Simulation summary

formula  symmetry  case  method  remark  result  lab value
CuTeMoO₆  -  isolated sheet  GGA-PBEsol  -  work function Φ 7.12 eV  -
silicon  -  -  r2SCAN meta-GGA  -  incompressibility 98 GPa  bulk modulus = 99 GPa (experimental reference value)
Zr2HfO6  P-3m1  at 7.5 GPa  GGA-PBE  -  average electron effective mass 0.87 mₑ  -
manganese  Im3̄m, cubic  -  SCAN  -  near-Fermi-level density of states (DOS, window half-width ≈ 0.2 eV) 1.660 states/eV per atom; ⟨vF⟩ 2.935 10⁵ m/s; spin polarization P close to the Fermi level 60.64 %; largest single-site spin moment (m_max) 0.886 Bohr magnetons  Mn (α, I-43m): ordered moment = 0.48 μB (for Mn, site III2, noncollinear antiferromagnetic state, Freeman-Watson form factor, neutron diffraction)
Na₄RuPtSb₄  C2/m, monoclinic  uniaxial strain ε = +0.75% along [010]  BLYP  -  volume 27.8 A^3/atom  -
Cd₂SeSO₈  Pm, monoclinic  -  SevenNet-0 (machine-learned potential)  -  volume 13.7 A^3/atom  -
HfW₃Mo₂N₆  C2/m, monoclinic  P = 4 GPa  SevenNet-l3i5 (machine-learned potential)  -  volume 10.4 A^3/atom  -
WMo₃O₁₂  Pm, monoclinic  -1% (001) biaxial strain  rev-vdW-DF2  -  calculated direct band gap 2.085 eV  -
Ga₇AlP₃As₅  Pm, monoclinic  -  GGA-PBEsol  -  minimum distance from Al to its nearest neighbors 2.365 Å; d_max from Al to its first coordination shell 2.441 Å  -
strontium diazenide  I4/mmm, tetragonal  -  PBE+D3(BJ)  -  volume 15.1 A^3/atom  -
NaCl-type potassium hydride  -  -  r2SCAN meta-GGA  -  directional harmonic mean hole mass ⟨1/mh*⟩⁻¹ 1.280 mₑ  -
WMoS₆  P4/mmm, tetragonal  -  PET-OMAD-S (machine-learned potential)  -  incompressibility 96 GPa  -
ZrMoN2  R-3m  -  PET-OMat-S (machine-learned potential)  without LO-TO splitting  highest Γ-point phonon frequency 551 1/cm  -
wurtzite boron arsenide  P6₃mc, hexagonal  -  GFN1-xTB (tight binding)  -  relative energy vs. the sphalerite-type polymorph 16.82 meV/atom  -
TiNbGe₂Si₂  F222, orthorhombic  -  GGA-PBEsol  -  near-Fermi-level density of states (DOS, window half-width ≈ 0.2 eV) 0.280 states/eV per atom  -
HfSiC₂  P3m1, trigonal  -  GW (G0W0 from PBE)  -  calculated bandgap energy 1.58 eV  -